Computed values

## gaseous GeF(dmamp), name: (1-dimethylamino-2-methyl-2-propoxo)fluorogermanium
ωB97X-D3(BJ) results
internuclear separation R(Ge–F): 1.812 Å
internuclear separation R(Ge–O): 1.817 Å
internuclear separation R(Ge–N): 2.170 Å
angle subtended at Ge by F and N: 86 °
angle subtended at Ge by F and O: 99 °
angle subtended at Ge by N and O: 81 °